DFT results

1. GaGeSiP (11-23) surface in No. 160: r2SCAN (remark: may be polar) surface energy per unit area 1.24 J/m^2
2. HfCdAl38Sb40 in P-42m: r2SCAN+rVV10 average volume per atom 29.4 A^3/atom
3. InBaO in No. 47: r2SCAN average volume per atom 23.4 A^3/atom
4. CuAsTe in No. 62: r2SCAN total magnetic moment per atom 0.00 Bohr magnetons per atom
5. Sn3SbTe2 (01-13) surface in No. 164: r2SCAN+rVV10 surface energy per unit area 0.42 J/m^2
6. Ti6Bi7YO24 in No. 1: r2SCAN modulus of rigidity (G) 55 GPa, elastic modulus (E) 138 GPa
7. GePo7O16 in No. 15: r2SCAN bulk modulus B 57 GPa
8. Sn2CaBaTe2O12 in No. 149: r2SCAN E_form -1.97 eV/atom
9. ZnIrRu2Si2 in No. 164: r2SCAN total magnetic moment per atom 0.00 Bohr magnetons per atom
10. YTa2NbO6 in Ama2: r2SCAN total magnetic moment per atom 0.00 Bohr magnetons per atom
11. GaCaKNF in No. 129: r2SCAN E_form -1.63 eV/atom
12. BF6P (110) surface in No. 198: r2SCAN+rVV10 surface energy per unit area 0.03 J/m^2
13. Ge4Te3S in R-3m, temperature: 300: derived from AMSET without the carriers' screening of phonons (r2SCAN's bands fitted to HSE06's, with spin-orbit coupling), and from the phonons' Boltzmann equation (r2SCAN+rVV10) ZT_max (p-type, T = 600 K, κph scaled from 300 K) 0.83
14. KTiAs in P4/nmm: r2SCAN total magnetic moment per atom 0.00 Bohr magnetons per atom
15. YSiI in No. 164: r2SCAN total magnetic moment per atom 0.00 Bohr magnetons per atom
16. Mg7Si2B10 in No. 31: r2SCAN resistivity–mean free path product 20.9 10⁻¹⁶ Ω m², ρ × λ (best axis) 11.8 10⁻¹⁶ Ω m², ρλ along the worst axis 103.6 10⁻¹⁶ Ω m², spin polarization of the current (negative for minority spin) 0.00 %
17. TaNaO2 in No. 187, start: r²SCAN: GW (G₀W₀@r2SCAN) theoretical energy gap 2.21 eV
18. Bi4Cu3La3 in No. 220, temperature: 900, bands: hse06, carriers: holes, doping: 19: AMSET without the carriers' screening of phonons (r2SCAN's bands fitted to HSE06's, with spin-orbit coupling) Seebeck coefficient calculated with AMSET at 900 K and a hole concentration of 10¹⁹ cm⁻³ 7 uV/K, maximum p-type power factor at 900 K from AMSET 91.9 μW/(cm K²), AMSET best-axis power factor S²σ at optimal hole doping at 900 K 91.9 μW/(cm K²), p-type power factor anisotropy at 900 K (AMSET, best-axis peak over worst-axis value at the same doping) 1.0, dimensionless figure of merit at 900 K, optimized over hole concentration, for an assumed phonon thermal conductivity 1.66
19. GeS in No. 36, temperature: 300: Boltzmann equation in r2SCAN+D4 isotropically averaged lattice contribution to the thermal conductivity at room temperature (vdW-corrected r2SCAN) 6.6 W/(m K), smallest eigenvalue of the κL tensor at room temperature (r2SCAN-BTE) 2.28 W/(m K), lattice thermal conductivity anisotropy ratio κ_max/κ_min at room temperature (BTE, r2SCAN) 5.38, mean fractional phonon linewidth at room temperature from r²SCAN Boltzmann transport calculations 1.24 %, r2SCAN BTE coherent share of κ_lat at room temperature 1.16 %; vs experimental value: GeS (Pnma): thermal conductivity 2 W/(m K) (single crystal, 298 K, approximate)
20. Ga4ZnP4S in No. 160, temperature: 300: HSE06 lattice thermal conductivity along the c axis at room temperature (BTE, HSE06) 31.70 W/(m K)
21. GaZnSiAs3 in No. 8: r2SCAN average volume per atom 21.9 A^3/atom
22. pyrite-type NiAs2 in No. 205: r2SCAN bulk modulus B 127 GPa
23. Si2As2Te5 in No. 164: r2SCAN+D4 hyperbolic bandwidth 0.00 eV, chroma C* 4, color coordinate L* 88, color coordinate a* -2, colour coordinate b* -4, planar-surface αs 26 %
24. HfSrSe3 (10-10) surface in No. 194: r2SCAN+rVV10 WF 4.61 eV